PBEsol ΔSCF on r2SCAN geometries run on TiN(111)–monoclinic HfO2(001)–TiN(111) sandwich structure, Hf atom (bonded to 3 O at 1.99 to 2.12 Å and 2 Ti at 2.87 to 3.12 Å; 2.5 Å into the monoclinic HfO2(001) from the electrode's outer plane) in a stack (remark: atoms' shifts narrowly missed their lab check; one small model of the interface; a final state screened by an electron from the metal, up to 1 eV under the poorly screened one; the oxide's binding energies are probably too high) finished: Hf 4f core-level shift relative to the free HfF4 molecule (solid BE from EF, molecular BE from E_vac) = -9.26 eV
LAK ΔSCF on r2SCAN geometries run on amorphous HfO2 between Pt(111) electrodes, Hf atom (bonded to 6 O at 2.05 to 2.44 Å and 2 Pt at 2.99 to 3.43 Å; 3.0 Å into the amorphous HfO2 from the electrode's outer plane) in a stack (remark: atoms' shifts narrowly missed their lab check; one small model of the interface; the stack has a lower, rebuilt form; the oxide's binding energies are probably too high) finished: Hf 4f core-level shift relative to the free HfF4 molecule (solid BE from EF, molecular BE from E_vac) = -9.17 eV